Computed values

When a neutral H interstitial defect in tetragonal In3GaN4 (space group I-42m) (32-atom supercell, elemental reference states) is calculated with DFT-r2SCAN, the defect formation energy is 1.13 eV.
When a neutral Sr vacancy in tetragonal Sr2MnS2F2 (space group P-4m2) (28-atom supercell, elemental reference states) is calculated with DFT-PBEsol, the defect formation energy is 6.02 eV.
When a neutral Ag-on-Al antisite defect (site 1 of 3) in tetragonal Ba2Ag3ZnAl4 (space group P-4m2) (40-atom supercell, elemental reference states) is calculated with rev-vdW-DF2 (remark: doubtful: it includes the strain energy of another functional's geometry), the defect formation energy is 0.31 eV.
We ran DFT-PBEsol on a neutral C interstitial defect in tetragonal La3YGa4 (space group P4/mmm) (32-atom supercell, elemental reference states) and found that its defect formation energy is 0.42 eV.
We ran DFT-r2SCAN on a neutral Al-on-As antisite defect (next to 4 Al) in trigonal GaAl5P4As2 (space group P3m1) (36-atom supercell, elemental reference states) and found that its defect formation energy is 4.24 eV.
We ran MACE-MPA-0 (machine-learned potential) on a neutral Au-on-In antisite defect (site 2 of 2) in tetragonal Pd15AuIn4 (space group P4/mmm) (40-atom supercell, elemental reference states) and found that its defect formation energy is 1.55 eV.
We ran DFT-HSE06 on a neutral Zr vacancy (site 1 of 2) in hexagonal Zr6GaAl (space group P-6m2) (24-atom supercell, elemental reference states) (remark: doubtful: it includes the strain energy of another functional's geometry) and found that its defect formation energy is 2.03 eV.
We ran r²SCAN+D3(BJ)-ATM on a neutral Li interstitial defect in trigonal GaAlTeSe (space group P3m1) (48-atom supercell, elemental reference states) and found that its defect formation energy is -0.08 eV.
When a neutral Ni vacancy (12-fold site) in hexagonal Ni2Ge (space group P-62m) (27-atom simulation cell, Ge-rich chemical potentials) is calculated with PET-MAD-S 1.6 (machine-learned potential), the defect formation energy is 0.17 eV.
When a neutral N vacancy (site 4 of 6) in triclinic BaWN3 (space group P1) (30-atom supercell, elemental reference states) is calculated with r²SCAN+rVV10, the defect formation energy is 2.82 eV.
We ran r²SCAN+D3(BJ) on a neutral Se vacancy (site 2 of 3) in Pt5S2Se3Te5 (space group P3m1) (60-atom cell, from the pure elements) and found that its defect formation energy is 1.86 eV.
When a neutral Ga-on-Mg antisite defect in tetragonal Mg2TiGa (space group P4/mmm) (32-atom supercell, elemental reference states) is calculated with PET-OMat-S (machine-learned potential), the defect formation energy is -0.72 eV.
We ran DFT-r2SCAN on a neutral B vacancy in tetragonal SrRu2BGe2 (space group P4/mmm) (24-atom supercell, elemental reference states) and found that its defect formation energy is -0.86 eV.
When a neutral Ti vacancy in Ti2TaMo6 (space group C2/m) (27-atom cell, from the pure elements) is calculated with SG4 (remark: doubtful: it includes the strain energy of another functional's geometry), the defect formation energy is 3.49 eV.
When a neutral Mo-on-Ti antisite defect (12-fold site) in orthorhombic Ti3WMo2B4 (space group Amm2) (30-atom supercell, elemental reference states) is calculated with AM05 (remark: doubtful: it includes the strain energy of another functional's geometry), the defect formation energy is 0.51 eV.
When a neutral Hf-on-Cu antisite defect in tetragonal Hf4CuZn (space group P4/mcc) (24-atom supercell, elemental reference states) is calculated with DFT-HSE06 (remark: doubtful: it includes the strain energy of another functional's geometry), the defect formation energy is 1.13 eV.
When a neutral In vacancy (site 6 of 6) in monoclinic In6GaAlN8 (space group Cm) (32-atom supercell, elemental reference states) is calculated with r²SCAN+D3(BJ)-ATM (remark: doubtful: it includes the strain energy of another functional's geometry), the defect formation energy is 6.52 eV.
When a neutral Ag vacancy in LaAgGa6 (space group P4/mmm) (32-atom cell, from the pure elements) is calculated with DFT-HSE06 (remark: doubtful: it includes the strain energy of another functional's geometry), the defect formation energy is 0.16 eV.
We ran DFT-PBEsol on a neutral Fe-on-Mn antisite defect in tetragonal MnFeCo2Ni4 (space group P4mm) (32-atom supercell, elemental reference states) and found that its defect formation energy is -0.16 eV.
When a neutral Se-on-Hg antisite defect in triclinic HgGaAlS3Se (space group P1) (35-atom supercell, elemental reference states) is calculated with MACE-MPA-0 (machine-learned potential), the defect formation energy is 1.68 eV.
When a neutral Se vacancy (site 3 of 3) in monoclinic Ge6TeSe5 (space group Cm) (36-atom supercell, elemental reference states) is calculated with PET-OMat-S (machine-learned potential), the defect formation energy is 2.19 eV.
We ran DFT-PBEsol on a neutral Ga vacancy (site 1 of 3) in tetragonal Mg2NiGa8 (space group P4/mmm) (33-atom supercell, elemental reference states) and found that its defect formation energy is 0.19 eV.
When a neutral La vacancy in tetragonal La2Ir3NiP4 (space group P-4m2) (40-atom supercell, elemental reference states) is calculated with r²SCAN-L (remark: doubtful: it includes the strain energy of another functional's geometry), the defect formation energy is 4.66 eV.
We ran DFT (LDA) on a neutral native Hg interstitial in monoclinic MgHg6Te7 (space group Cm) (42-atom supercell, elemental reference states) (remark: doubtful: it includes the strain energy of another functional's geometry) and found that its defect formation energy is 1.01 eV.